Within PBEsol, WSiC2 in No. 160 is found to have a lowest ω_opt(Γ) (< 0 if imaginary) of 132.7 cm^-1. Sc3AgAl3Ge2 in No. 189 was studied in PET-OMat-S (machine-learned potential), where its lowest ω_opt(Γ) (< 0 if imaginary) equals 94.00 cm^-1. Within SevenNet-0 (machine-learned potential), BaCo6As4 in No. 139 is found to have a lowest ω_opt(Γ) (< 0 if imaginary) of 56.75 cm^-1. Within EAM (force field), Fe3Pt4Ni2 in No. 12 is found to have a lowest ω_opt(Γ) (< 0 if imaginary) of 56.71 cm^-1.